* a-InGaZnO4 cooled at a rate of 270 × 10¹² K/s, O atom (bonded to 1 In, 1 Ga and 1 Zn; 3.96 Å from the defect) at interstitial H (charge -1; as a hydroxyl; nearest metals Ga at 2.5 Å, In at 2.7 Å, Zn at 3.0 Å, In at 3.4 Å and In at 3.5 Å): HSE06 on r2SCAN geometries (remark: such values missed their lab check; a learned potential made the glass; it may ionize in a larger cell; metals trap two of the electrons, and in HSE06 such forms are almost never as stable as charge +1) C_Q(¹⁷O) 5.16 MHz